Computed values

At the HSE06-D3(BJ)//r2SCAN+rVV10 level, the reaction O-H* + ZrCp(NMe2)3 → O-Zr(C5H5)(NMe2)2* + HNMe2 (first ligand exchange) on hydroxylated monoclinic ZrO2(001) with 7.5 bridging OH/nm² (1.07 nm² slab cell) (remark: not checked against measurements; includes a rearrangement after desorption) shows a desorption energy of the gas-phase product of -0.28 eV.

At the ωB97X-D3(BJ) level, gaseous HfMeF2⁻ (singlet, anion of: difluoro(methyl)hafnium) shows a distance between Hf and C of 2.253 Å, a Hf(center)–F(ligand) distance of 1.950 Å, a smallest C–Hf–F bond angle of 115 degrees, a largest carbon–hafnium–fluorine bond angle of 120 degrees and a θ(F–Hf–F) of 125 degrees.

According to PBE0-D3(BJ)//ωB97X-D3(BJ), the gas-phase dissociative electron attachment e⁻ + GaCl3(NMe3) → GaCl2(NMe3) + Cl⁻ (remark: not checked against measurements) has a thermochemical threshold E_th(0 K) of 0.96 eV.

At the r2SCAN level, an O atom (bonded to 3 In; 2.62 Å from the defect) at interstitial H (charge -1; as H on metal; nearest metals In at 1.8 Å, Zn at 2.0 Å, In at 2.2 Å, In at 2.7 Å and Zn at 2.8 Å) in InGaZnO4 in the amorphous phase (remark: not checked against measurements; a learned potential made the glass; usually not the lowest form at this charge; without the cell's charged background, about 0.2 eV higher per unit of positive charge; with the core hole its sign may differ) shows an initial-state ΔBE(O 1s) vs. the O mean in the defect-free film of -0.81 eV and an O 1s binding energy shift in the initial-state approximation, relative to the same atom without the defect of -0.28 eV.

At the optB88-vdW//rev-vdW-DF2 level, the reaction Ir(EtCp)(cod)* → Ir(cod)* + (EtCp)* on Ir(111) precovered with 5.6 NH per nm² (1.61 nm² cell, cod: 1,5-cyclooctadiene) (remark: the same calculation in rev-vdW-DF2 missed its lab check on clean surfaces' barriers; the layer has a lower arrangement that the search missed; the layer rearranges into a higher form than its reference, and a lower one may exist; the search may have missed a lower arrangement of the layer; the path may rise further; only an estimate, as no saddle converged) shows a forward activation barrier from the adsorbed reactant of 2.05 eV and an energy of the activated complex relative to the reactant in the gas phase of 0.68 eV.

At the ωB97X-D3(BJ) level, gaseous SnH3(OSiMe3)⁻ (doublet, anion of: trihydrido(trimethylsiloxo)tin) shows a net Hirshfeld charge on the Sn atom of 0.08 e, a least positive Hirshfeld partial charge on a single terminal hydrogen at the tin center of -0.19 e, a maximum Hirshfeld charge q of an individual terminal H on the central Sn atom of -0.14 e, a Hirshfeld charge on the trimethylsiloxo ligand of -0.59 e, a Sn Hirshfeld spin population of 0.61 and a lowest Hirshfeld spin population among terminal H ligands on the Sn center of 0.01.

At the r2SCAN+rVV10 level, the reaction H2 → H* + H* on bare NiAl(110) (0.92 nm² cell) shows a Bader partial charge on the reacting Ni atom in the transition-state structure of -1.45 e.

According to r2SCAN + transition-state theory, oxygen vacancy in amorphous indium–zinc oxide (In:Zn atomic ratio 1:2) (model 1 (156 atoms/cell)) (remark: a learned potential made the glass; not checked against measurements) has a log10 of the defect diffusion coefficient in cm²/s for charge state +2 at 100 °C of -21.3, a log10 of the defect diffusion coefficient in cm²/s for charge state +2 at 200 °C of -17.0, a log10 of the defect diffusion coefficient in cm²/s for charge state +2 at 300 °C of -14.2 and a log10 of the defect diffusion coefficient in cm²/s for charge state +2 at 400 °C of -12.3.

According to ωB97M-V//ωB97X-D3(BJ), the gas-phase dissociation HfCl3(OtBu)⁻ → HfCl2(OtBu)⁻ + Cl (remark: not checked against measurements) has an energy change on dissociation at 0 K of 5.00 eV.

At the r2SCAN+rVV10 level, a rearranged form of bare monoclinic HfO2(001), after adsorbing 17.1 HF per nm² (1.05 nm² cell) (remark: a rebuilt layer, which a real surface needn't reach; from a provisional projection) shows an avg. ICOHP(O–Hf) before modification (intact back bonds, lifted surface O bound to 2 added H) of -7.37 eV and an ICOHP_avg of retained O–Hf back bonds following the modification step (lifted surface O coordinated by 2 introduced H) of -3.19 eV.

At the HSE06 on r2SCAN geometries level, an O atom (bonded to 2 In and 2 Zn; 3.08 Å from the defect) at an O vacancy (charge +2; the missing O was bonded to 2 In, 1 Ga and 1 Zn; nearest metals In at 2.0 Å, Zn at 2.2 Å, Ga at 2.3 Å, In at 2.7 Å and Zn at 3.3 Å) in amorphous In-Ga-Zn oxide (In:Ga:Zn = 1:3:6) (remark: such values missed their lab check; a learned potential made the glass; includes a lasting rearrangement of the glass) shows an oxygen-17 quadrupolar coupling C_Q of -1.51 MHz.

According to r2SCAN-D4//ωB97X-D3(BJ), WCl(OH) → W(OH) + Cl (gas phase) (remark: not checked against measurements; a ground state's spin is unsure) has a bond dissociation energy at 0 K of 4.86 eV.

According to r2SCAN, a defect pair of a N interstitial and a N interstitial (N(i)–N(i)) in wurtzite gallium(III) nitride (charge +2, Cs symmetry, atom: the other of the defect's two N, with 2 N and 1 Ga as neighbours) (remark: the defect has a further local mode, which wasn't calculated) has a largest eigenvalue of the on-site force-constant matrix (all other atoms held fixed) of 68.8 eV/Å², a middle eigenvalue of the on-site force-constant matrix with all other atoms held fixed of 51.2 eV/Å² and a self-force constant along the softest principal axis with the rest of the lattice frozen of 8.75 eV/Å².

According to r2SCAN, Sm-doped monoclinic HfO2 (P21/c) with Sm on 12.5% of cation sites and charge-compensating vacancies on 3.12% of O sites (0 GPa, Hf28Sm4O62 quasirandom supercell, single configuration) (remark: not checked against measurements) has a shortest pseudocubic lattice parameter of 5.175 Å, a pseudocubic lattice parameter b_pc, with a_pc ≤ b_pc ≤ c_pc of 5.222 Å and a longest edge of the pseudocubic cell of 5.335 Å.

At the RPBE//rev-vdW-DF2 level, the reaction Si3H8* → SiH3SiH2* + SiH3* on Si-terminated TaSi2(10-12) (remark: not checked against measurements) shows a ΔE of reaction with adsorbates at infinite separation of -0.95 eV.

At the ωB97M-V/SMD//B3LYP-D4 with no outer waters level, the aqueous conversion of [VO(C2HO4)(OH)(H2O)2]⁺ (distorted octahedral, singlet, ligand bound by 2 carboxyl O, protonated at carboxyl O) to [VO2(C2H2O4)(H2O)3]⁺ (octahedral, singlet, ligand bound by 1 carboxyl O, protonated at carboxyl O ×2) (balanced by liquid water; ligand, in any protonation state: oxalate) (remark: not checked against measurements) shows a ΔG° at 25 °C of 5.5 kJ mol⁻¹.

At the rev-vdW-DF2 level, the reaction 3/2 RuSi(s) + Ru(chd)(CO)3(g) → 3/2 SiO2(s) + 5/2 Ru(s) + 7 C(s) + 2 CH4(g) (chd: 1,3-cyclohexadiene) (remark: this method missed its lab check, putting depositions too far uphill) shows a reaction energy (electronic) of -9.11 eV, a ΔG at 200 °C with each gas at 1 bar of -9.02 eV, a ΔG at 300 °C with each gas at 1 bar of -8.99 eV and a ΔG at 400 °C with each gas at 1 bar of -8.95 eV.

At the RPBE//rev-vdW-DF2 level, SiClF_ads → SiF_ads + Cl_ads on silicon-terminated tetragonal MoSi2(112) (remark: not checked against measurements; the surface itself rearranges) shows a ΔE of reaction with adsorbates at infinite separation of -0.26 eV.

At the ωB97M-V/SMD//B3LYP-D4 level, the aqueous reaction HOOCCOOH + Al(OH)2(OAl(OH)2(H2O))(H2O) → Al(OH)2(OC(O)(C(O)(OH)))(H2O) + Al(OH)3(H2O) (undissociated solutes at 1 mol L⁻¹ in pure water, no explicit solvent molecules) (remark: checked against only a few measurements) shows a ΔG of reaction (25 °C) of 14.6 kJ mol⁻¹ and a reaction energy (electronic, no ZPE or thermal corrections) of 21.2 kJ mol⁻¹.

According to r2SCAN, a Zn atom (bonded to 4 O; 3.08 Å from the defect) at an O vacancy holding one H (charge +1; as H on metal; the missing O was bonded to 1 In and 3 Zn; nearest metals Zn at 1.9 Å, Zn at 2.0 Å, In at 2.3 Å, Zn at 2.4 Å and Zn at 3.1 Å) in amorphous InZnO_x (In/Zn = 1/3) (remark: such values missed their lab check; a learned potential made the glass) has a ⁶⁷Zn quadrupolar coupling constant C_Q of 11.7 MHz and an asymmetry parameter η of the electric field gradient tensor of 0.87.

At the ωB97M-V without VV10//ωB97X-D3(BJ) level, gaseous MoCl2(NH2) (name: amidodichloromolybdenum) (remark: not checked against measurements) shows an α_iso (static, electronic) of 11.8 Å³.

According to r2SCAN+rVV10, the reaction W(CO)6 → W(CO)5* + CO* (dissociative adsorption) on clean ruthenium (0001) surface (1.01 nm² slab cell) (remark: this method missed its lab check on barriers; a lower path may exist) has an activation energy from an intermediate of 0.24 eV, a transition-state energy relative to the separated reactants of -3.83 eV and an E_a,rev (from an intermediate) of 0.49 eV.

According to PBEsol, tetragonal (P42/nmc) ZrO2 with Ga on 6.25% of the cation sites and compensating vacancies on 1.56% of the O sites (clamped to the polar phase's (001) plane at +1% biaxial strain, in its own lowest orientation, one quasi-random Zr30Ga2O63 cell) (remark: not checked against measurements; the tetragonal cell is distorted, and is tetragonal only on average) has a shortest pseudocubic lattice parameter of 5.091 Å, a pseudocubic lattice parameter b_pc, with a_pc ≤ b_pc ≤ c_pc of 5.148 Å and a longest edge of the pseudocubic cell of 5.300 Å.

According to optB86b-vdW on r2SCAN geometries, a substitutional Ru impurity at the C site (RuC) in trigonal tungsten semicarbide (W2C) [P-31m, No. 162] (energetically preferred site among the inequivalent ones) (remark: not checked against measurements) has a Ru impurity formation energy, referenced to bulk Ru and diamond of 4.52 eV.

At the r2SCAN ΔSCF on HSE06 geometries level, a Hf atom (bonded to 7 O at 2.03 to 2.22 Å; 6.1 Å into the amorphous Hf0.5Zr0.5O2 from the interface) in a stack of amorphous SiO2 with an amorphous Hf0.5Zr0.5O2 overlayer (remark: atoms' shifts narrowly missed their lab check; one small model of the interface; the frozen core made Hf's shifts 21% too large in test molecules) shows a core-level shift (CLS) of Hf 4f from its mean binding energy at interior sites of the amorphous Hf0.5Zr0.5O2 of -0.12 eV.

According to r2SCAN+rVV10, the band of the rock of CH3 bonded to Si (mixed with the antisymmetric Si-C stretch of CH3 bonded to Si; the 3rd highest in wavenumber of 3 such; 3 modes per cell) at the reacting site after the step Si-H* + SiMe3(NMe2) → Si-SiMe3* + HNMe2 on Si(100)-(2×1), with one H on each dimer atom (1.2 nm² cell) (remark: the product may have lower forms) has a minimum harmonic wavenumber among the band's modes of 667 cm-1 and a maximum harmonic wavenumber among the band's modes of 691 cm-1.

According to B2GP-PLYP-D3(BJ)//ωB97X-D3(BJ), the gas-phase dissociative electron attachment e⁻ + SiMe3I → SiMe2I + CH3⁻ (remark: not checked against measurements) has a thermochemical threshold E_th(0 K) of 3.83 eV.

At the ωB97M-V//ωB97X-D3(BJ) level, the gas-phase dissociative electron attachment e⁻ + ZnH(OtBu) → Zn(OtBu) + H⁻ (remark: not checked against measurements) shows a thermochemical threshold E_th(0 K) of 2.73 eV.

According to rev-vdW-DF2, the reaction N2* → 2 N* on Si-terminated TiSi(210) (axes b < c < a) (remark: not checked against measurements) has a ΔE of reaction with adsorbates at infinite separation of -1.74 eV.

According to r2SCAN + Boltzmann transport with a constant relaxation time, cubic Li2CuSn [F-43m, No. 216] (crystal structure from r2SCAN) (remark: this method missed its lab check on Hall coefficients for a constant mean free path) has an ordinary Hall coefficient for ω_cτ ≪ 1 at 295 K (R_H < 0 for electrons) of 1.84 ×10⁻¹⁰ m³/C.

According to RPBE//rev-vdW-DF2, the dissociation of CH3NCH* into CH2NCH* and H* on N-terminated ε-TaN(10-11) (remark: not checked against measurements) has a ΔE of reaction with adsorbates at infinite separation of -0.30 eV.

At the CCSD(T)//ωB97X-D3(BJ) level, gaseous C2H5Br (name: bromoethane) shows a vertical IP of 10.30 eV and a first adiabatic ionization energy of 10.22 eV.